Relaxed structures from a DFT study of Se on Si's site at the 90° Shockley partial in Si (Fd-3m)

They can include metastable forms and reference structures, such as a clean host or a free molecule. Learned potentials proposed many of the starting structures, and made any amorphous part.

The defect in the dipole's cell (SeSi575, charge -1, net moment 0.9 μB), relaxed in r2SCAN:
576
Lattice="18.8433 -18.9121 -0.0004 21.0148 18.9121 -0.0003 0 0 15.3992" pbc="T T T"
Si 16.457 -12.993 0.039
Si 23.085 -12.989 0.045
Si 18.671 -12.204 0.036
Si 25.257 -12.152 0.04
Si 11.927 -9.857 0.026
Si 7.477 -6.66 0.048
Si 9.705 -5.791 0.044
Si 30.743 3.358 0.036
Si 30.722 5.778 0.028
Si 32.949 6.656 0.036
Si 26.259 9.053 0.002
Si 28.497 9.852 0.028
Si 15.167 12.174 0.025
Si 21.756 12.211 0.032
Si 17.343 13.003 0.031
Si 23.972 12.997 0.043
Si 21.011 -16.151 0.093
Si 16.558 -15.352 0.075
Si 9.697 -3.374 0.066
Si 31.815 -2.837 0.051
Si 5.071 -2.749 0.102
Si 31.38 -0.539 0.088
Si 35.363 2.754 0.08
Si 8.651 2.9 0.129
Si 4.344 3.57 0.098
Si 17.247 15.355 0.071
Si 23.875 15.357 0.083
Si 19.424 16.162 0.082
Si 37.962 -0.39 0.165
Si 2.488 0.403 0.18
Si 35.707 0.397 0.201
Si 4.745 -0.392 0.253
Si 9.095 0.62 0.53
Si 11.364 0.629 1.428
Se 28.882 -0.57 1.736
Si 15.742 -0.4 1.698
Si 26.365 -3.59 1.841
Si 13.145 -3.479 1.825
Si 19.878 -3.548 1.841
Si 28.587 -2.963 1.835
Si 15.442 -2.745 1.825
Si 22.107 -2.737 1.839
Si 22.357 -0.387 1.792
Si 17.999 0.393 1.767
Si 24.595 0.418 1.755
Si 18.288 2.741 1.824
Si 24.952 2.755 1.847
Si 11.781 2.912 1.786
Si 20.522 3.55 1.841
Si 13.996 3.597 1.807
Si 14.056 5.937 1.847
Si 15.286 -9.848 1.925
Si 21.939 -9.846 1.922
Si 28.518 -9.791 1.873
Si 17.516 -9.062 1.917
Si 24.135 -9.038 1.916
Si 30.734 -6.78 1.87
Si 17.546 -6.7 1.88
Si 24.143 -6.694 1.882
Si 32.907 -5.959 1.947
Si 13.08 -5.859 1.879
Si 19.775 -5.906 1.876
Si 26.351 -5.931 1.865
Si 27.25 3.49 1.851
Si 20.635 5.908 1.874
Si 27.336 5.865 1.895
Si 29.599 6.616 1.946
Si 16.263 6.704 1.869
Si 22.866 6.701 1.885
Si 9.687 6.804 1.865
Si 16.283 9.048 1.904
Si 22.902 9.063 1.919
Si 11.902 9.815 1.872
Si 25.134 9.845 1.93
Si 18.48 9.854 1.915
Si 17.697 -16.145 2.008
Si 19.894 -15.351 2.01
Si 13.085 -13.03 1.967
Si 19.786 -12.996 1.967
Si 15.311 -12.219 1.958
Si 21.983 -12.199 1.963
Si 10.812 -9.032 1.952
Si 10.825 -6.627 1.957
Si 6.322 -5.889 1.977
Si 32.846 -3.624 1.987
Si 6.25 -3.516 2.014
Si 34.983 -2.755 1.999
Si 8.47 -2.65 2.027
Si 31.95 2.635 1.985
Si 5.443 2.769 2.033
Si 34.171 3.51 1.992
Si 7.571 3.664 2.041
Si 7.509 5.996 1.971
Si 29.612 9.023 1.952
Si 18.441 12.209 1.951
Si 25.11 12.216 1.963
Si 20.641 13.002 1.962
Si 20.537 15.358 2.001
Si 22.735 16.15 2.014
Si 1.419 -0.401 2.098
Si 34.549 -0.417 2.104
Si 32.228 0.27 2.148
Si 39.026 0.408 2.085
Si 5.813 0.422 2.202
Si 8.092 -0.311 2.389
Si 12.379 -0.306 3.424
Si 14.67 0.404 3.599
Si 12.025 -2.648 3.742
Si 19.061 -0.404 3.707
Si 25.554 -0.413 3.7
Si 27.765 0.338 3.69
Si 21.302 0.412 3.725
Si 15.002 2.749 3.725
Si 10.778 3.761 3.737
Si 18.627 -9.85 3.848
Si 25.22 -9.822 3.845
Si 14.16 -9.058 3.846
Si 20.841 -9.056 3.842
Si 27.417 -9.047 3.802
Si 14.189 -6.676 3.809
Si 20.861 -6.7 3.807
Si 27.412 -6.726 3.792
Si 29.63 -6.048 3.78
Si 16.44 -5.909 3.8
Si 23.072 -5.898 3.805
Si 29.643 -3.736 3.782
Si 16.539 -3.546 3.758
Si 23.152 -3.546 3.774
Si 18.795 -2.755 3.763
Si 25.365 -2.762 3.773
Si 28.358 2.658 3.767
Si 21.601 2.759 3.767
Si 17.225 3.537 3.753
Si 23.857 3.555 3.776
Si 17.329 5.894 3.789
Si 23.971 5.915 3.808
Si 10.782 6.067 3.778
Si 13.002 6.744 3.777
Si 19.543 6.698 3.802
Si 26.224 6.679 3.822
Si 13.002 9.065 3.797
Si 19.574 9.057 3.835
Si 15.198 9.844 3.83
Si 21.789 9.85 3.848
Si 21.012 -16.153 3.942
Si 16.548 -15.358 3.923
Si 16.45 -12.998 3.888
Si 23.083 -12.992 3.894
Si 18.665 -12.209 3.885
Si 25.255 -12.156 3.89
Si 11.923 -9.861 3.876
Si 7.478 -6.661 3.896
Si 9.706 -5.792 3.893
Si 9.699 -3.375 3.915
Si 31.772 -2.863 3.934
Si 35.349 2.749 3.926
Si 30.719 3.35 3.889
Si 4.344 3.568 3.947
Si 30.708 5.774 3.884
Si 32.94 6.649 3.888
Si 26.258 9.057 3.853
Si 28.497 9.852 3.877
Si 15.162 12.18 3.866
Si 21.757 12.21 3.881
Si 17.339 13.006 3.878
Si 23.973 12.996 3.893
Si 17.238 15.359 3.92
Si 23.876 15.356 3.931
Si 19.417 16.162 3.929
Si 5.072 -2.75 3.951
Si 37.919 -0.395 3.994
Si 2.492 0.402 4.026
Si 35.639 0.388 4.019
Si 8.652 2.9 3.978
Si 4.747 -0.393 4.101
Si 31.283 -0.581 4.244
Si 9.099 0.621 4.379
Si 29.049 -0.621 5.343
Si 11.365 0.629 5.277
Si 15.739 -0.399 5.554
Si 17.996 0.393 5.627
Si 11.781 2.912 5.637
Si 28.518 -9.793 5.724
Si 30.731 -6.777 5.718
Si 17.545 -6.699 5.731
Si 24.148 -6.695 5.732
Si 13.079 -5.859 5.729
Si 19.774 -5.906 5.729
Si 26.354 -5.927 5.715
Si 26.409 -3.59 5.692
Si 13.145 -3.478 5.676
Si 19.875 -3.549 5.696
Si 28.623 -2.901 5.678
Si 15.441 -2.745 5.677
Si 22.103 -2.739 5.7
Si 22.348 -0.388 5.661
Si 24.582 0.421 5.651
Si 18.287 2.741 5.677
Si 24.952 2.757 5.701
Si 27.253 3.486 5.708
Si 13.996 3.597 5.658
Si 20.521 3.551 5.696
Si 14.056 5.937 5.698
Si 20.634 5.909 5.725
Si 27.335 5.865 5.743
Si 16.263 6.705 5.717
Si 22.866 6.702 5.738
Si 9.688 6.803 5.715
Si 16.282 9.05 5.75
Si 11.901 9.817 5.719
Si 13.086 -13.024 5.817
Si 19.784 -12.997 5.815
Si 15.313 -12.216 5.807
Si 21.982 -12.2 5.813
Si 15.286 -9.846 5.775
Si 21.939 -9.846 5.772
Si 17.516 -9.061 5.768
Si 10.812 -9.031 5.802
Si 24.135 -9.038 5.766
Si 10.825 -6.627 5.806
Si 32.912 -5.971 5.797
Si 6.323 -5.89 5.826
Si 31.95 2.652 5.85
Si 34.174 3.516 5.842
Si 7.51 5.996 5.821
Si 29.595 6.621 5.801
Si 29.61 9.025 5.803
Si 22.902 9.063 5.769
Si 25.134 9.846 5.783
Si 18.479 9.854 5.763
Si 18.441 12.209 5.797
Si 25.111 12.216 5.813
Si 20.64 13.003 5.809
Si 20.537 15.359 5.846
Si 17.694 -16.146 5.853
Si 19.892 -15.352 5.857
Si 32.847 -3.638 5.852
Si 6.251 -3.517 5.863
Si 34.983 -2.758 5.855
Si 8.471 -2.65 5.875
Si 1.41 -0.402 5.934
Si 39.011 0.405 5.911
Si 5.445 2.769 5.882
Si 7.572 3.664 5.891
Si 22.735 16.149 5.86
Si 34.602 -0.412 5.989
Si 5.819 0.422 6.048
Si 32.307 0.306 6.136
Si 8.096 -0.311 6.236
Si 12.375 -0.305 7.275
Si 28.041 0.314 7.353
Si 25.742 -0.393 7.499
Si 14.667 0.406 7.452
Si 27.418 -6.725 7.642
Si 29.637 -6.048 7.638
Si 29.645 -3.745 7.616
Si 16.54 -3.545 7.61
Si 23.185 -3.53 7.621
Si 18.796 -2.753 7.618
Si 25.406 -2.735 7.607
Si 12.023 -2.648 7.592
Si 19.064 -0.403 7.566
Si 21.308 0.412 7.592
Si 15.001 2.75 7.577
Si 28.397 2.657 7.614
Si 21.606 2.76 7.62
Si 17.223 3.538 7.603
Si 23.864 3.554 7.633
Si 10.777 3.761 7.588
Si 17.328 5.895 7.638
Si 10.781 6.067 7.629
Si 13 6.748 7.627
Si 13 9.07 7.648
Si 16.456 -12.992 7.737
Si 23.085 -12.991 7.743
Si 18.67 -12.204 7.734
Si 25.256 -12.155 7.74
Si 11.927 -9.854 7.726
Si 18.633 -9.844 7.697
Si 25.222 -9.821 7.695
Si 14.164 -9.053 7.696
Si 20.847 -9.049 7.692
Si 27.419 -9.045 7.652
Si 7.477 -6.66 7.747
Si 14.191 -6.673 7.659
Si 20.873 -6.692 7.657
Si 16.442 -5.906 7.651
Si 23.086 -5.885 7.653
Si 9.705 -5.791 7.744
Si 30.731 3.379 7.748
Si 30.719 5.793 7.737
Si 23.972 5.914 7.662
Si 19.542 6.699 7.653
Si 26.227 6.673 7.676
Si 32.948 6.661 7.739
Si 19.574 9.057 7.684
Si 26.259 9.053 7.704
Si 15.2 9.838 7.679
Si 21.79 9.85 7.697
Si 28.496 9.853 7.728
Si 15.168 12.172 7.716
Si 21.757 12.209 7.729
Si 17.343 13.002 7.727
Si 23.974 12.995 7.742
Si 21.013 -16.152 7.788
Si 16.557 -15.351 7.771
Si 9.697 -3.374 7.765
Si 31.777 -2.886 7.799
Si 5.073 -2.75 7.798
Si 37.957 -0.393 7.845
Si 35.361 2.756 7.776
Si 8.651 2.9 7.829
Si 4.345 3.569 7.795
Si 17.246 15.354 7.77
Si 23.878 15.355 7.778
Si 19.424 16.16 7.777
Si 4.75 -0.393 7.942
Si 2.497 0.403 7.86
Si 35.699 0.4 7.881
Si 31.332 -0.606 8.165
Si 9.094 0.621 8.23
Si 11.361 0.63 9.128
Si 29.098 -0.6 9.213
Si 15.738 -0.399 9.404
Si 26.432 -3.571 9.534
Si 13.144 -3.477 9.526
Si 19.891 -3.542 9.543
Si 28.651 -2.883 9.517
Si 15.44 -2.744 9.527
Si 22.126 -2.732 9.543
Si 22.425 -0.386 9.494
Si 17.995 0.395 9.479
Si 24.697 0.404 9.463
Si 18.287 2.743 9.527
Si 24.981 2.75 9.545
Si 11.779 2.912 9.487
Si 13.993 3.601 9.509
Si 20.522 3.552 9.546
Si 14.053 5.942 9.549
Si 15.292 -9.84 9.625
Si 21.946 -9.84 9.622
Si 28.519 -9.79 9.575
Si 17.522 -9.056 9.617
Si 24.141 -9.03 9.615
Si 30.734 -6.774 9.576
Si 17.552 -6.694 9.58
Si 24.16 -6.686 9.581
Si 32.921 -5.982 9.649
Si 13.08 -5.857 9.579
Si 19.783 -5.9 9.577
Si 26.365 -5.911 9.562
Si 27.282 3.474 9.555
Si 20.634 5.91 9.576
Si 27.345 5.854 9.594
Si 16.262 6.703 9.566
Si 22.867 6.702 9.59
Si 9.687 6.805 9.566
Si 16.283 9.046 9.599
Si 22.901 9.064 9.62
Si 11.902 9.821 9.575
Si 25.135 9.842 9.634
Si 18.48 9.852 9.612
Si 18.445 12.205 9.646
Si 17.706 -16.14 9.7
Si 19.901 -15.347 9.705
Si 13.095 -13.017 9.667
Si 19.791 -12.991 9.664
Si 15.321 -12.21 9.657
Si 21.987 -12.195 9.662
Si 10.813 -9.028 9.653
Si 10.825 -6.624 9.657
Si 6.321 -5.889 9.677
Si 32.869 -3.653 9.704
Si 6.248 -3.516 9.713
Si 35 -2.76 9.704
Si 8.468 -2.65 9.726
Si 39.059 0.415 9.749
Si 31.97 2.657 9.698
Si 5.442 2.769 9.732
Si 34.189 3.525 9.692
Si 7.57 3.664 9.741
Si 7.509 5.996 9.671
Si 29.6 6.627 9.653
Si 29.611 9.03 9.654
Si 25.11 12.214 9.664
Si 20.644 13 9.658
Si 20.544 15.355 9.694
Si 22.741 16.15 9.708
Si 1.439 -0.399 9.776
Si 34.664 -0.407 9.834
Si 5.809 0.421 9.899
Si 32.391 0.32 9.995
Si 8.089 -0.311 10.087
Si 12.372 -0.305 11.124
Si 28.125 0.287 11.293
Si 14.663 0.406 11.3
Si 12.022 -2.648 11.442
Si 19.085 -0.402 11.404
Si 25.796 -0.388 11.368
Si 21.342 0.408 11.418
Si 15 2.75 11.425
Si 10.776 3.762 11.438
Si 18.638 -9.839 11.547
Si 25.226 -9.816 11.545
Si 14.167 -9.05 11.546
Si 20.852 -9.044 11.541
Si 27.422 -9.035 11.502
Si 14.193 -6.67 11.508
Si 20.88 -6.686 11.506
Si 27.425 -6.712 11.49
Si 29.642 -6.022 11.492
Si 16.445 -5.904 11.499
Si 23.093 -5.879 11.501
Si 29.66 -3.713 11.468
Si 16.545 -3.542 11.457
Si 23.201 -3.523 11.469
Si 18.802 -2.751 11.461
Si 25.424 -2.726 11.454
Si 28.416 2.645 11.471
Si 21.615 2.758 11.465
Si 17.222 3.54 11.453
Si 23.875 3.546 11.473
Si 17.327 5.897 11.489
Si 23.977 5.908 11.508
Si 10.781 6.068 11.479
Si 19.542 6.7 11.503
Si 26.233 6.664 11.525
Si 12.998 6.751 11.481
Si 12.999 9.074 11.503
Si 19.573 9.058 11.535
Si 15.203 9.832 11.53
Si 21.789 9.851 11.548
Si 21.012 -16.151 11.641
Si 16.571 -15.343 11.62
Si 16.465 -12.985 11.586
Si 23.086 -12.988 11.594
Si 18.677 -12.198 11.584
Si 25.257 -12.151 11.59
Si 11.93 -9.851 11.576
Si 7.476 -6.66 11.597
Si 9.704 -5.791 11.594
Si 9.695 -3.374 11.616
Si 31.806 -2.878 11.638
Si 35.38 2.765 11.622
Si 30.745 3.381 11.595
Si 4.344 3.57 11.647
Si 30.726 5.793 11.584
Si 32.955 6.664 11.589
Si 26.26 9.047 11.556
Si 28.496 9.853 11.579
Si 15.174 12.163 11.567
Si 21.756 12.211 11.582
Si 17.349 12.996 11.576
Si 23.972 12.997 11.593
Si 17.259 15.346 11.616
Si 23.875 15.357 11.631
Si 19.435 16.159 11.623
Si 5.071 -2.749 11.651
Si 38.016 -0.389 11.675
Si 2.488 0.403 11.723
Si 35.793 0.419 11.694
Si 8.65 2.9 11.679
Si 4.744 -0.392 11.8
Si 31.425 -0.586 11.981
Si 9.092 0.621 12.08
Si 11.359 0.629 12.978
Si 29.218 -0.581 13.207
Si 15.742 -0.399 13.247
Si 22.418 -0.388 13.341
Si 18 0.394 13.315
Si 24.684 0.403 13.301
Si 11.779 2.911 13.337
Si 28.519 -9.787 13.424
Si 30.73 -6.755 13.432
Si 17.553 -6.692 13.429
Si 24.163 -6.681 13.43
Si 13.08 -5.858 13.428
Si 19.783 -5.9 13.425
Si 26.369 -5.901 13.412
Si 26.445 -3.559 13.384
Si 13.145 -3.478 13.375
Si 19.889 -3.542 13.39
Si 28.664 -2.854 13.378
Si 15.441 -2.744 13.374
Si 22.122 -2.733 13.385
Si 18.289 2.742 13.373
Si 24.977 2.746 13.395
Si 27.28 3.458 13.402
Si 13.994 3.597 13.358
Si 20.524 3.55 13.389
Si 27.348 5.847 13.448
Si 14.055 5.937 13.398
Si 20.635 5.909 13.423
Si 16.262 6.705 13.419
Si 22.868 6.7 13.435
Si 9.688 6.807 13.416
Si 11.899 9.834 13.429
Si 13.106 -13.009 13.516
Si 19.789 -12.992 13.516
Si 15.328 -12.204 13.507
Si 21.986 -12.194 13.513
Si 15.295 -9.836 13.475
Si 21.946 -9.839 13.472
Si 17.524 -9.053 13.467
Si 10.813 -9.03 13.503
Si 24.142 -9.027 13.465
Si 10.825 -6.626 13.507
Si 32.925 -5.985 13.495
Si 6.321 -5.889 13.527
Si 32.877 -3.664 13.544
Si 35.009 -2.765 13.542
Si 31.998 2.665 13.53
Si 34.204 3.537 13.54
Si 7.51 5.998 13.521
Si 29.601 6.623 13.5
Si 16.283 9.049 13.455
Si 29.611 9.027 13.503
Si 22.902 9.063 13.468
Si 25.134 9.844 13.481
Si 18.48 9.853 13.465
Si 18.443 12.207 13.501
Si 25.11 12.216 13.513
Si 20.642 13.003 13.511
Si 17.701 -16.142 13.556
Si 19.897 -15.348 13.559
Si 6.248 -3.515 13.564
Si 8.468 -2.649 13.577
Si 1.421 -0.399 13.644
Si 34.78 -0.402 13.624
Si 39.031 0.41 13.628
Si 5.442 2.77 13.583
Si 7.57 3.665 13.591
Si 20.54 15.359 13.55
Si 22.737 16.152 13.563
Si 32.577 0.36 13.726
Si 5.81 0.422 13.751
Si 8.089 -0.311 13.939
Si 12.376 -0.306 14.972
Si 27.982 0.327 15.065
Si 14.669 0.404 15.147
Si 19.07 -0.404 15.247
Si 25.703 -0.396 15.246
Si 27.419 -6.712 15.339
Si 16.442 -5.907 15.348
Si 23.084 -5.886 15.349
Si 29.675 -3.69 15.313
Si 16.542 -3.545 15.306
Si 23.176 -3.531 15.317
Si 18.798 -2.754 15.309
Si 25.396 -2.739 15.295
Si 12.024 -2.649 15.291
Si 21.317 0.41 15.256
Si 15.002 2.748 15.274
Si 28.402 2.658 15.348
Si 21.608 2.758 15.312
Si 17.224 3.538 15.301
Si 23.865 3.55 15.318
Si 10.777 3.761 15.287
Si 17.328 5.895 15.339
Si 10.782 6.067 15.328
Si 13 6.746 15.327
Si 13.001 9.068 15.347
Si 18.633 -9.845 15.397
Si 25.224 -9.816 15.394
Si 14.164 -9.054 15.395
Si 20.847 -9.049 15.391
Si 27.421 -9.036 15.352
Si 14.191 -6.674 15.358
Si 20.872 -6.692 15.355
Si 29.632 -6.011 15.357
Si 23.974 5.91 15.356
Si 19.543 6.699 15.352
Si 26.228 6.672 15.368
Si 19.574 9.057 15.386
Si 15.2 9.84 15.384
Si 21.789 9.851 15.397
